Simulation summary

* BiCrGaO<sub>5</sub> (C2/c, No. 15): r2SCAN+U calculated energy gap for the semiconducting spin direction 2.34 eV
* BaLa<sub>7</sub>Mn<sub>8</sub>O<sub>24</sub> (Pm-3m, No. 221): r2SCAN+U calculated energy gap for the semiconducting spin direction 3.82 eV
* AmIrO<sub>6</sub>Ra<sub>2</sub> (Fm-3m, No. 225): r2SCAN meta-GGA calculated energy gap for the semiconducting spin direction 3.46 eV
* Ag<sub>4</sub>CdCl<sub>8</sub> (R-3, No. 148): r2SCAN+rVV10 calculated energy gap for the semiconducting spin direction 2.25 eV
* HfPu<sub>2</sub>Rb<sub>3</sub>Te<sub>6</sub> (C2/m, No. 12): r2SCAN+rVV10 calculated energy gap for the semiconducting spin direction 1.72 eV
* F<sub>8</sub>Rb<sub>3</sub>Zn<sub>2</sub> (R-3m, No. 166): r2SCAN meta-GGA calculated energy gap for the semiconducting spin direction 6.21 eV
* O<sub>17</sub>Pa<sub>3</sub>Rb<sub>4</sub>Si<sub>4</sub> (C2/m, No. 12): r2SCAN meta-GGA calculated energy gap for the semiconducting spin direction 4.28 eV
* Ba<sub>2</sub>NiO<sub>6</sub>Pa (Fm-3m, No. 225): r2SCAN+U calculated energy gap for the semiconducting spin direction 3.84 eV